DFT results

Al₇InN₈ (Cm, #8), Cl substitutional on N, ordered-alloy cell, site 2a, Al coordination number 4, mean interatomic distance to these Al atoms 1.94 Å by hybrid DFT (HSE06) (remark: this charge state isn't settled) → d_min(Cl–Al), q = +2 2.34 Å, displacement of Cl from the lattice site in charge state +2 0.07 Å, d_min(Cl–Al), q = 0 2.31 Å, displacement of Cl from the lattice site in charge state 0 0.07 Å